tetragonal Ca2 Na1 (I4/mmm) / DFT (r2SCAN) / E_f 0.05 eV/atom
orthorhombic O5 Ta2 (Pmmn) / DFT (r2SCAN) / E_f -3.08 eV/atom; vs measured: O5 Ta2 (phase not stated): formation enthalpy = -488.8 kcal/mol, or -3.028 eV/atom (298 K, combustion calorimetry)
cubic Ag1 S2 Sc1 (Fd-3m) / DFT (r2SCAN) / E_f -1.40 eV/atom
orthorhombic Al1 B2 Ru2 (Cmmm) / DFT (r2SCAN) / E_f -0.38 eV/atom
tetragonal Cs1 P2 Pt2 (I4/mmm) / DFT (r2SCAN) / E_f -0.58 eV/atom
monoclinic Cl1 Cs1 F1 I1 (Cm) / DFT (r2SCAN) / E_f -1.64 eV/atom
ReGaSi (Cmcm) / r2SCAN+rVV10 / E_f -0.30 eV/atom
tetragonal H2 Mg1 Sc2 (I4/mmm) / DFT (r2SCAN) / E_f -0.48 eV/atom
tetragonal Ba2 H1 O3 Sc1 (I4mm) / DFT (r2SCAN) / E_f -2.80 eV/atom
Tl5O2Cl (Pm) / hybrid DFT (HSE06) / E_f -0.58 eV/atom
PN2H (R3) / r2SCAN+rVV10 / E_f -0.51 eV/atom
rhombohedral Bi2 Pb2 Sr1 (R-3m) / r2SCAN+rVV10 / E_f -0.44 eV/atom